First-principles data

amorphous SiO$_{2}$ with 4.1 OH/nm², reaction [CH3O3S]* + Mo(CO)6 → [CH3O3S]Mo(CO)5* + CO at a full inhibitor layer of methanesulfonic acid (bound by MeSO3H + OH* → CH3SO3* + H2O; 3.4 per nm²), less one molecule per cell,, surface cell area 1.45 nm²
functional: rev-vdW-DF2//r2SCAN+rVV10
remark: not checked against measurements; one patch of a glass that a learned potential made; the slab has a lower form
transition-state energy (relative to the separated reactants): 0.87 eV
activation barrier (from the adsorbed state): 1.66 eV
reaction energy (from the separated reactants to the adsorbed products): 0.51 eV
reaction energy (from the separated reactants to the separated products): 0.66 eV

amorphous Si$_{3}$N$_{4}$ film surface with NH$_{2}$ and NH site densities of 4.3 and 4.3 nm⁻², respectively, reaction [C2H3O2]* + Mo(CO)6 → [C2H3O2]Mo(CO)5* + CO at a full inhibitor layer of acetic acid (bound by AcOH + NH2* → C2H3O2* + NH3; 4.3 per nm²), less one molecule per cell,, surface cell area 1.16 nm²
functional: HSE06-D3(BJ)//r2SCAN+rVV10
remark: not checked against measurements; its edge-sharing tetrahedra may be unusually reactive; one patch of a glass that a learned potential made; the slab has a lower form
transition-state energy (relative to the separated reactants): 0.63 eV
activation barrier (from the adsorbed state): 1.28 eV
reaction energy (from the separated reactants to the adsorbed products): 0.02 eV
reaction energy (from the separated reactants to the separated products): 0.21 eV